Q: What does r2SCAN+D3(BJ)-ATM give for a (010)-oriented KNaTl2O2 surface (Cm) (3.5 Å thick)?
A: The E_vac − E_CBM is 1.3 eV.

Task: estimate the DFT-r2SCAN result for a (11-20)-oriented YCuSe2 surface (P3m1) (6.1 Å thick).
Answer: E_vac − E_CBM 3.4 eV

Task: estimate the DFT-r2SCAN result for a sheet of Mo4S5Se2Te (remark: doubtful).
Answer: E_vac − E_CBM 3.9 eV

Task: estimate the HISS+SOC result for a (100)-oriented TlPbBr3 surface (Cmcm) (8.7 Å thick).
Answer: E_vac − E_CBM 3.5 eV

Task: estimate the DFT (LDA) result for a (11-20)-oriented KZnSb surface (P-6m2) (6.7 Å thick).
Answer: E_vac − E_CBM 3.3 eV

Task: estimate the DFT-PBEsol result for a (001)-oriented BaTeSe2 surface (C2/c) (7.2 Å thick).
Answer: E_vac − E_CBM 4.2 eV

Q: What does DFT-HSE06 give for a (110)-oriented SrScCuTe3 surface (Cmcm) (4.0 Å thick)?
A: The E_vac − E_CBM is 3.5 eV.

Task: estimate the DFT-r2SCAN result for the (001) surface of La2WN4 (Fddd) (6.6 Å film).
Answer: E_vac − E_CBM 3.4 eV

Task: estimate the DFT-HSE06 result for a (11-20)-oriented In2Al2NP3 surface (P3m1) (3.8 Å thick).
Answer: E_vac − E_CBM 3.2 eV

Q: What does DFT-r2SCAN give for a (010)-oriented IrSb2 surface (P21/c) (6.6 Å thick)?
A: The E_vac − E_CBM is 4.5 eV.

Task: estimate the DFT-HSE06 result for a sheet of GeTe (R-3m) (3 layers).
Answer: E_vac − E_CBM 3.9 eV
Measurements on GeTe (R3m) find an electron affinity of 4.2 eV (2e+20 carriers per cm³, from Al-Al2O3-GeTe junction, tunnelling).

Q: What does rVV10 give for a 2D form of β-As2Te3 (R-3m) (1-layer-thick film)?
A: The E_vac − E_CBM is 4.5 eV.

Q: What does DFT-r2SCAN give for a (110)-oriented Cs2LuAgF6 surface (Fm-3m) (6.4 Å thick)?
A: The E_vac − E_CBM is 2.9 eV.

Task: estimate the DFT-PBEsol result for a (100)-oriented Cs2RbMnO4 surface (Imm2) (9.4 Å thick).
Answer: E_vac − E_CBM 1.9 eV

Task: estimate the DFT-r2SCAN result for a (11-20)-oriented KMg2Cd2As3 surface (R-3m) (11.0 Å thick).
Answer: E_vac − E_CBM 3.5 eV

Q: What does DFT-r2SCAN give for a (010)-oriented Cu2GeS2Se surface (Imm2) (5.6 Å thick)?
A: The E_vac − E_CBM is 4.6 eV.

Q: What does mTASK give for a (100)-oriented Cd3STe2 surface (Imm2) (11.1 Å thick)?
A: The E_vac − E_CBM is 2.9 eV.

Q: What does HSE03+SOC give for a 2D form of HfTeSe4 (C2/m) (1-layer-thick film)?
A: The E_vac − E_CBM is 4.6 eV.

Q: What does DFT-HSE06 give for the (010) surface of Rb4IrO4 (C2/m) (6.5 Å film) (remark: doubtful: two programs disagree under PBEsol)?
A: The E_vac − E_CBM is 0.6 eV.

Task: estimate the HSEsol result for a 2D form of TaMoReS6.
Answer: E_vac − E_CBM 4.5 eV

Q: What does r2SCAN+D3(BJ) give for a (11-20)-oriented Rb2RhF6 surface (P-3m1) (11.8 Å thick)?
A: The E_vac − E_CBM is 6.1 eV.

Task: estimate the SOGGA result for a (10-10)-oriented SnSiGe2 surface (P-3m1) (film thickness: 14.3 Å, termination: H).
Answer: E_vac − E_CBM 4.0 eV

Task: estimate the HSE06+D3(BJ) result for a 2D form of ZrTi3Se8 (R-3m) (2 layers thick) (remark: doubtful).
Answer: E_vac − E_CBM 5.3 eV

Q: What does r2SCAN+D4 give for a (001)-oriented LiBa2AlS4 surface (P21/m) (15.6 Å thick)?
A: The E_vac − E_CBM is 1.4 eV.

Task: estimate the DFT-HSE06 result for the (010) surface of Pb2SnSSe2 (Imm2) (12.0 Å film).
Answer: E_vac − E_CBM 3.1 eV

Task: estimate the DFT-PBEsol result for a (10-10)-oriented MgCd2Zn3S6 surface (P31m) (17.6 Å thick).
Answer: E_vac − E_CBM 4.0 eV

Q: What does r2SCAN+D3(BJ) give for a 2D form of LuSbI6 (C2) (1-layer-thick film)?
A: The E_vac − E_CBM is 3.4 eV.

Q: What does DFT-r2SCAN give for a (100)-oriented In3PAs2 surface (Imm2) (4.3 Å thick)?
A: The E_vac − E_CBM is 3.5 eV.

Task: estimate the HISS result for a (010)-oriented In2Al3As5 surface (Cm) (4.1 Å thick).
Answer: E_vac − E_CBM 3.4 eV

Task: estimate the DFT-PBEsol result for the (010) surface of InGa2Sb3 (Cmc21) (11.4 Å film).
Answer: E_vac − E_CBM 4.2 eV

Task: estimate the DFT-r2SCAN result for a (100)-oriented MgCd2O3 surface (Cmc21) (5.3 Å thick).
Answer: E_vac − E_CBM 4.1 eV

Q: What does DFT-PBEsol give for the (100) surface of Rb5Cl4I (C2/m) (20.5 Å film)?
A: The E_vac − E_CBM is 1.1 eV.